First-principles data

With HSE06 (relaxed in HSE06), we obtain for interstitial Cl in amorphous InGaZnO4 (Fermi level at the conduction band minimum, against ½Cl2) (remark: a learned potential made the glass; not checked against measurements) a standard deviation over sites of the formation energy (charge -1) of 0.48 eV.